## BaCdOS (P6₃mc, no. 186)
PET-OMat, on slabs that it relaxed and DFT didn't results
average surface energy of the equilibrium crystal shape from slabs relaxed only with a machine-learning potential: 0.47 J/m2
fraction of the equilibrium crystal shape covered by its dominant {hkl} family, from slabs relaxed only with a machine-learning potential: 64 %
equilibrium crystal shape (ECS) flatness with MLFF-only slab relaxation: 1
elongation of the equilibrium crystal shape from slabs relaxed only with a machine-learning interatomic potential: 2.28
sphericity of the equilibrium crystal shape (MLIP-only slab relaxation): 0.86

## PbInI₃ (Cmcm, no. 63)
hybrid DFT (HSE06) results
average volume per atom: 42.5 Å³ per atom